Task: estimate the r²SCAN+rVV10 result for the reaction Si-H + H2 → Si-H + H2 of one molecule with one Si-H bond in amorphous SiCN:H with a hydrogen content of 39 at.% (simulation cell Si36N22C28H54) (at one 1.48 Å bond picked for a low transition state, with the attacked Si bonded to 1 H and 3 C, and the leaving H to 1 Si, with the molecule beside it, before it reacts) (remark: the glass is a bond-switching model).
Answer: distance from the attacked Si to the leaving H 1.47 Å, distance from the attacked Si to the molecule's attacking H 3.66 Å, distance from the molecule's attacking H to the transferred H 0.74 Å and distance from the leaving H to the transferred H 1.91 Å